Within LAK, rhombohedral Fe2LuLaO6 (space group R32, No. 155) (remark: doubtful: it includes the strain energy of another functional's geometry) is found to have an excess enthalpy over a mechanical mixture of R-3c LaFeO3 and R-3c LuFeO3 of 13.80 meV/atom.